- α-gallium oxide in R-3c, gallium-site zinc (Zn_Ga), -1 charge state, 1 × 10²⁰ defects per cm³, at 300 K within the relaxation time approximation, excluding scattering by free carriers: HSE06 (partly with r2SCAN force constants) + T-matrix and Boltzmann transport (remark: the same calculation in r2SCAN missed its lab check on dopants that give free carriers; the defect's scattering is probably a little low) phonon frequency (below which 50% of the heat is carried) 2.6 THz, phonon mean free path (below which 50% of the heat is carried) 60 nm
- isolated system of one neutral vanadium atom and one neutral bismuth atom, state: lowest found, energy reference: free atoms: scalar-relativistic LDA (remark: not checked against measurements) interaction energy (0.7 Å apart) 783.1 eV, interaction energy (0.8 Å apart) 470.3 eV, interaction energy (0.9 Å apart) 296.7 eV
- (-111) facet of monoclinic HfO2 hydroxylated to 2.3 terminal and 2.3 bridging OH sites per nm², band of the symmetric N-C stretch of CH3 bonded to N (mixed with the rock of CH3 bonded to N; one mode per cell) at the reacting site after the step O-H* + SiMe2(NMe2)2 → O-SiMe2(NMe2)* + HNMe2, A_cell = 1.3 nm²: PBEsol (remark: not checked against measurements; the product may have lower forms; rough, from few k-points) infrared intensity (per cell, summed over both in-plane directions) 63 km/mol
- Al(C2H5)Cl* on Al-terminated Al3Ta(110): rev-vdW-DF2 (remark: this method missed its lab check) formation energy (against Al(s), CH4(g), HCl(g) and H2(g)) -0.74 eV
- tetragonal barium titanate, oxygen-site hydrogen (H_O), Wyckoff 1b, 2 × Ti at ⟨d⟩ = 2.05 Å, all Δμ = 0 relative to the elements: rev-vdW-DF2 with HSE06 band edges (remark: the perfect host is probably unstable at 0 K; not checked against measurements) formation energy with Fermi level in mid gap 3.00 eV, most stable charge with Fermi level in mid gap 1 e
- gas-phase dissociative ionization e⁻ + ZnEt(OEt) → ZnEt⁺ + OEt + 2 e⁻: B2GP-PLYP-D3(BJ)//ωB97X-D3(BJ) (remark: not checked against measurements; a structure keeps a stray imaginary mode) thermochemical threshold energy at 0 K 10.61 eV
- 4-atom Ir cluster on TiN(111), with a full layer of O in the places of the next N, and H on one O in three, best structure from the search, no reaction with the substrate: PBEsol (remark: the same calculation in r2SCAN+rVV10 missed its lab check; a larger cell may hold a lower, longer shape; rests on an intact structure that is metastable against reacting with the surface; an idealized termination) energy per atom relative to the bulk metal 3.53 eV, binding energy per atom against free atoms (positive if bound) 4.84 eV, energy to split into adsorbed clusters of 2 and 2 atoms 4.53 eV
- O interstitial in amorphous In-Ga-Zn-O (In:Ga:Zn = 5:1:6), at a site where it rests at charge 0 as a peroxide ion, with O bonded to In at 2.17 Å, Zn at 2.21 Å, In at 2.55 Å, and O bonded to In at 2.13 Å, In at 2.38 Å, In at 2.41 Å: r2SCAN (remark: a learned potential made the glass; not checked against measurements, and a related check on crystals missed; the RPA puts such levels lower in energy; one site in one model; in a larger cell the conduction band may take its electrons) transition level below conduction band (0/-2) 0.39 eV
- clean Rh(111), O atom (in CO; bonded to C; one of 2 alike) of reacted dicobalt hexacarbonyl tert-butylacetylene (split into C10H10Co2O4 (on Rh) and 2 × CO (on Rh)), surface coverage 1.01 nm⁻²: r2SCAN+rVV10 (remark: other products may be lower) bond length O-C 1.18 Å, height above the adsorbate-free surface's top heavy atom 2.6 Å
- initially bare Si(100), with buckled dimers (p(2×2)), after adsorbing 5.1 HCl per nm², 1.18 nm² cell: r2SCAN+rVV10 (remark: a rebuilt layer, which a real surface needn't reach) number of broken back bonds in the cell 2
- alpha-quartz silica, silicon-site carbon next to silicon-site aluminum (C_Si–Al_Si), charge -1, C1 symmetry, atom: the defect's C, with 4 O as neighbours: r2SCAN on-site force constant (stiffest axis, with all other atoms held) 49.0 eV/Å², on-site force constant (middle axis, with all other atoms held) 36.3 eV/Å², on-site force constant (softest axis, with all other atoms held) 32.3 eV/Å²
- additional H atom in a-TiN, most favorable site in a single supercell, 1.85, 1.90 and 1.91 Å from nearby Ti atoms, zero-point energy not included: RPBE on rescaled r2SCAN geometries (remark: not checked against measurements; a learned potential made the glass) solution energy at the most stable site (per atom, from H2 gas) -0.38 eV